Crystal & Case & Method & Remark & Thermodynamic threshold (T = 0 K) [eV] \\
\hline
gas-phase dissociative ionization e⁻ + InH2(SMe) → InH(SMe)⁺ + H + 2 e⁻ & - & r²SCAN-D4//ωB97X-D3(BJ) & not checked against measurements & 9.65 \\
gas-phase dissociative ionization e⁻ + Mo(O)Et → MoEt⁺ (rearranged) + O + 2 e⁻ & - & r²SCAN-D4//ωB97X-D3(BJ) & not checked against measurements & 12.93 \\
the gas-phase dissociative ionization e⁻ + ZrCp2Cl → ZrCp2⁺ + Cl + 2 e⁻ & - & r²SCAN-D4//ωB97X-D3(BJ) & not checked against measurements & 10.53 \\
the gas-phase dissociative electron attachment e⁻ + Sn(CH2tBu)Cl3 → SnCl3 + CH2tBu⁻ & - & ωB97M-V//ωB97X-D3(BJ) & not checked against measurements & 2.79 \\
gas-phase dissociative electron attachment e⁻ + GeMe3(tBu) → GeMe2(tBu) + CH3⁻ & - & r²SCAN-D4//ωB97X-D3(BJ) & not checked against measurements & 3.28 \\
gas-phase dissociative electron attachment e⁻ + Rh(acac)(C4H6) → Rh(C4H6) + acac⁻ & acac: acetylacetonato, ligand: butadiene & PBE0-D3(BJ)//ωB97X-D3(BJ) & not checked against measurements & 1.60 \\
gas-phase NiCl2⁺ production via e⁻ + NiCl2(NH3) → NiCl2⁺ + NH3 + 2e⁻ & - & ωB97M-V//ωB97X-D3(BJ) & not checked against measurements; a ground state's spin is unsure; spin-contaminated & 12.57 \\
dissociative electron ionisation of an isolated SnCl2(CO) molecule giving neutral SnCl(CO), Cl⁺ and 2 outgoing electrons & - & r²SCAN-D4//ωB97X-D3(BJ) & not checked against measurements & 16.73 \\
ZrF3 + F⁻ channel of DEA to gaseous ZrF4 & - & B2GP-PLYP-D3(BJ)//ωB97X-D3(BJ) & not checked against measurements & 3.35 \\
gas-phase DEA reaction SnF3Cl + e⁻ → SnF3⁻ + Cl & - & PBE0-D3(BJ)//ωB97X-D3(BJ) & not checked against measurements & -0.53 \\
gas-phase ion-pair dissociation e⁻ + SO3 → SO2⁺ + O⁻ + e⁻ & - & r²SCAN-D4//ωB97X-D3(BJ) & not checked against measurements & 14.25 \\
NbBr + Br⁻ channel of DEA to gaseous NbBr2 & - & B2GP-PLYP-D3(BJ)//ωB97X-D3(BJ) & not checked against measurements & 1.22 \\
CrCl + O⁻ channel of DEA to gaseous CrOCl & - & PBE0-D3(BJ)//ωB97X-D3(BJ) & not checked against measurements & 3.25 \\
gas-phase ion-pair dissociation e⁻ + ReO2 → ReO⁺ + O⁻ + e⁻ & - & r²SCAN-D4//ωB97X-D3(BJ) & not checked against measurements; a ground state's spin is unsure & 14.02 \\
gas-phase dissociative electron attachment e⁻ + SnH2(py) → SnH(py)⁻ + H & py: pyridine & r²SCAN-D4//ωB97X-D3(BJ) & not checked against measurements; a ground state's spin is unsure & 1.76 \\
the gas-phase dissociative electron attachment e⁻ + C3H8 → iPr + H⁻ & parent molecule: propane & r²SCAN-D4//ωB97X-D3(BJ) & not checked against measurements & 3.21 \\
gas-phase DEA reaction GaCl2(PH3) + e⁻ → GaCl(PH3)⁻ + Cl & - & ωB97M-V//ωB97X-D3(BJ) & not checked against measurements & 2.10 \\
gas-phase dissociative electron attachment e⁻ + Mg(NEtMe)(OH) → Mg(OH) + NEtMe⁻ & - & CCSD(T)//ωB97X-D3(BJ) & not checked against measurements & 2.39 \\
gas-phase dissociative electron attachment e⁻ + NiF(acac) → NiF⁻ + acac & acac: acetylacetonato & r²SCAN-D4//ωB97X-D3(BJ) & not checked against measurements; a ground state's spin is unsure & 2.90 \\
gas-phase dissociative electron attachment e⁻ + SiMe3I → SiMe3⁻ + I & - & r²SCAN-D4//ωB97X-D3(BJ) & not checked against measurements & 2.73 \\
gas-phase dissociative ionization e⁻ + NHtBu → NtBu⁺ (rearranged) + H + 2 e⁻ & parent molecule: tert-butylaminyl radical & PBE0-D3(BJ)//ωB97X-D3(BJ) & not checked against measurements & 9.48 \\
Si(NSi2H6) + H⁻ channel of DEA to gaseous SiH(NSi2H6) & - & r²SCAN-D4//ωB97X-D3(BJ) & not checked against measurements & 2.37 \\
gas-phase dissociative electron attachment e⁻ + SnMe3(NHtBu) → SnMe3 + NHtBu⁻ & - & ωB97M-V//ωB97X-D3(BJ) & not checked against measurements & 2.34 \\
electron ionization of gaseous AsH2(CF3) with neutral loss of AsH2 to leave CF3⁺ and 2 free electrons & - & PBE0-D3(BJ)//ωB97X-D3(BJ) & not checked against measurements & 11.68 \\
gas-phase dissociative electron attachment e⁻ + EtCp → C5H4⁻ (SMILES [C]1C=CC=C1) + C2H5 & parent molecule: ethylcyclopentadienyl radical & CCSD(T)//ωB97X-D3(BJ) & not checked against measurements & 2.67 \\
gas-phase dissociative electron attachment e⁻ + thd → (CH3)3CC(O)CHCO + tBu⁻ & parent molecule: the neutral radical of the 2,2,6,6-tetramethyl-3,5-heptanedionato ligand & B2GP-PLYP-D3(BJ)//ωB97X-D3(BJ) & not checked against measurements & 0.88 \\
gas-phase TaF5⁺ production via e⁻ + TaF5(CO) → TaF5⁺ + CO + 2e⁻ & - & ωB97M-V//ωB97X-D3(BJ) & not checked against measurements & 13.74 \\
the gas-phase dissociative electron attachment e⁻ + Hdmamp → CH2NMe2 + (CH3)2COH⁻ & parent molecule: 1-dimethylamino-2-methyl-2-propanol & ωB97M-V//ωB97X-D3(BJ) & not checked against measurements & 3.32 \\
gas-phase dissociative electron attachment e⁻ + Co(CO)(NO)(SMe2) → Co(CO)(SMe2) + NO⁻ & - & PBE0-D3(BJ)//ωB97X-D3(BJ) & not checked against measurements & 1.77 \\
gas-phase dissociative ionization e⁻ + BH2(NEt2) → BH(NEt2) + H⁺ + 2 e⁻ & - & B2GP-PLYP-D3(BJ)//ωB97X-D3(BJ) & not checked against measurements & 18.03 \\
dissociative electron ionisation of an isolated CoOI2 molecule giving neutral CoOI, I⁺ and 2 outgoing electrons & - & ωB97M-V//ωB97X-D3(BJ) & not checked against measurements; includes a large, rough spin-orbit shift; a ground state's spin is unsure & 10.93 \\
dissociative ionization of gas-phase SiF2Br by electron impact to give SiF2⁺ + Br + 2e⁻ & - & ωB97M-V//ωB97X-D3(BJ) & not checked against measurements & 12.48 \\